{"compound": "CdInSbSe", "system": "(11-20) film, about 9 Å thick (on the ordered crystal's own axes), with Bi for the outermost Sb", "method": "LDA", "electron affinity (EA) [eV]": 3.99}
{"compound": "Al4GaIn2P7", "space_group": "Imm2, No. 44", "system": "neutral Ga_P (next to 4 Al), 28-atom simulation cell, with respect to the elemental phases", "method": "r2SCAN", "E_form [eV]": 3.69}
{"compound": "LaNiGa3", "space_group": "I4mm", "system": "Y substituting for La, 1 in 5", "method": "BEEF-vdW", "ΔE_sub [eV]": 0.33}
{"compound": "H3OBr", "system": "neutral Vac_O in a sheet, supercell of 35 atoms", "method": "r2SCAN", "remark": "doubtful", "ionization potential (IP) [eV]": 7.63}
{"compound": "Sc6InS4", "space_group": "P21/m", "system": "neutral In-on-S antisite (site 2 of 2), 44-atom cell", "method": "r2SCAN+D3(BJ)", "DOS within ~0.4 eV of E_F [states/eV per atom]": 0.528}
{"compound": "Ga8Ru3Y3", "space_group": "C2/m, No. 12", "method": "optB88-vdW", "DOS within ~0.4 eV of E_F [states/eV per atom]": 0.527}
{"compound": "TaZrSi", "space_group": "P4/nmm, No. 129", "system": "(100) slab, 3.8 Å thin film", "method": "LDA", "work function φ [eV]": 4.01}
{"compound": "BiSbSeTe2", "space_group": "Cm", "system": "sheet, 1 layer", "method": "r2SCAN+D3(BJ)", "remark": "doubtful", "electron affinity (EA) [eV]": 4.66}